{"formula": "TiN(111), with a full layer of O in the places of the next N, and H on one O in three, carrying the product of O-H* + Ru(acac)2(CO)2 → O-Ru(acac)(CO)2* + Hacac", "case": "H2 adsorbed, cell footprint 1.62 nm², gas pressure set to 10 Pa", "xc": "transition-state theory on rev-vdW-DF2//r2SCAN+rVV10", "remark": "not checked against measurements; the precursor's own reaction is doubtful", "log10 of the equilibrium fractional coverage by the intact molecule at 250 °C, ignoring reactions": -7.8}
{"formula": "aminated m-HfO₂(001) with 3.8 bridging NH₂/nm² and 3.8 bridging OH/nm²", "case": "HfCl4 adsorbed on a full inhibitor layer of butanethiol (bound by BuSH + NH2* → C4H9S* + NH3; 3.8 per nm²), cell footprint 1.06 nm², gas pressure set to 10 Pa", "xc": "transition-state theory on rev-vdW-DF2//r2SCAN+rVV10", "remark": "not checked against measurements; the slab has a lower form; with estimated vibrations", "log10 of the equilibrium fractional coverage by the intact molecule at 250 °C, ignoring reactions": -10.6}
{"formula": "a-SiO₂ (4.1 OH/nm²)", "case": "bis(N,N'-diisopropylacetamidinato)manganese adsorbed on a full inhibitor layer of (dimethylamino)trimethylsilane (bound by SiMe3(NMe2) + H* → SiC3H9* + C2H7N; 2.8 per nm²), cell footprint 1.45 nm², gas pressure set to 10 Pa", "xc": "transition-state theory on ωB97M-V//r2SCAN+rVV10", "remark": "not checked against measurements; one patch of a glass that a learned potential made; the slab has a lower form; with estimated vibrations", "log10 of the equilibrium fractional coverage by the intact molecule at 250 °C, ignoring reactions": -6.6}
{"formula": "clean (0001) facet of Ru", "case": "RuO4 adsorbed on a full inhibitor layer of 1-octanethiol (bound by OctSH → C8H17S* + ½ H2; 5.7 per nm²), cell footprint 1.57 nm², gas pressure set to 10 Pa", "xc": "transition-state theory on r2SCAN+rVV10", "remark": "not checked against measurements; it binds more strongly between the inhibitors; the adsorbed precursor is ionized, so this holds only at about one per cell; with estimated vibrations", "log10 of the equilibrium fractional coverage by the intact molecule at 250 °C, ignoring reactions": -4.7}
{"formula": "(110) face of tungsten with a half monolayer of atomic oxygen adsorbed in threefold hollow positions (2×1 periodicity)", "case": "MoCl5 adsorbed, cell footprint 1.13 nm², gas pressure set to 10 Pa", "xc": "transition-state theory on optB88-vdW//r2SCAN+rVV10", "remark": "not checked against measurements", "log10 of the equilibrium fractional coverage by the intact molecule at 250 °C, ignoring reactions": 0.0}
{"formula": "bare Cu(111)", "case": "AlCl3 adsorbed on a full inhibitor layer of aniline (bound by aniline → C6H6N* + ½ H2; 5.4 per nm²), less one molecule per cell,, 1.48 nm² cell, gas at 10 Pa", "xc": "transition-state theory on rev-vdW-DF2//r2SCAN+rVV10", "remark": "not checked against measurements; it binds more strongly between the inhibitors; rates may be too high at low temperature; with estimated vibrations", "log10 of the equilibrium fractional coverage by the intact molecule at 250 °C, ignoring reactions": -4.5}
{"formula": "(110) face of molybdenum with a half monolayer of atomic oxygen adsorbed in threefold hollow positions (2×1 periodicity)", "case": "tricarbonyl(trimethylenemethane)ruthenium adsorbed on a full inhibitor layer of butanethiol (bound by BuSH → C4H9S* + ½ H2; 5.0 per nm²), less one molecule per cell,, cell footprint 1.82 nm², gas pressure set to 10 Pa", "xc": "transition-state theory on r2SCAN+rVV10", "remark": "not checked against measurements; the reference layer relaxed to a lower form; with estimated vibrations", "log10 of the equilibrium fractional coverage by the intact molecule at 250 °C, ignoring reactions": -9.9}
{"formula": "Si(100)-(2×1), with one H on each dimer atom, carrying the product of Ru(PhEt)(Et-chd) → Ru(PhEt)* + Et-chd", "case": "H2 adsorbed, cell footprint 1.18 nm², gas pressure set to 10 Pa", "xc": "transition-state theory on r2SCAN+rVV10", "remark": "not checked against measurements; the precursor's own reaction is doubtful", "log10 of the equilibrium fractional coverage by the intact molecule at 250 °C, ignoring reactions": -7.4}